Calculated properties

Crystal & System & Theory & Remark & Result \\
\hline
Cu(111) (clean surface) & tricarbonyl(1,3-cyclohexadiene)ruthenium adsorbed on a full inhibitor layer of butanethiol (bound by BuSH → C4H9S* + ½ H2; 6.1 per nm²), less one molecule per cell,, simulation cell cross-section 1.48 nm² & r2SCAN+rVV10 & - & closest H···H contact between the adsorbed molecule and the inhibitor layer 2.29 Å; Δz of the precursor's Ru from the undisturbed layer's top heavy atom, positive above it 1.7 Å; net Bader charge of the adsorbed molecule -0.01 e \\
W(110) (clean surface) & bis(cyclopentadienyl)dimethylhafnium adsorbed on a full inhibitor layer of aniline (bound by aniline → C6H6N* + ½ H2; 2.7 per nm²), simulation cell cross-section 1.48 nm² & r2SCAN+rVV10 & its electronic state is in doubt & closest H···H contact between the adsorbed molecule and the inhibitor layer 2.06 Å; Δz of the precursor's Hf from the undisturbed layer's top heavy atom, positive above it 1.7 Å; net Bader charge of the adsorbed molecule 0.00 e \\
bare Ru(0001) & tetrakis(ethylmethylamido)hafnium adsorbed on a full inhibitor layer of pyridine (bound by pyridine → pyridine*; 2.5 per nm²), 1.57 nm² cell & r2SCAN+rVV10 & - & closest H···H contact between the adsorbed molecule and the inhibitor layer 1.95 Å; Δz of the precursor's Hf from the undisturbed layer's top heavy atom, positive above it 4.0 Å; net Bader charge of the adsorbed molecule 0.02 e \\